1. atomic H coadsorbed with Cp on Mo(110) (Cp preadsorbed at 2.3 per nm²), 1.75 nm² cell: rev-vdW-DF2 (remark: this method missed its lab check on clean surfaces; the clean surface's cell may differ in width) change in adsorption energy from the clean surface (positive if weaker) 0.01 eV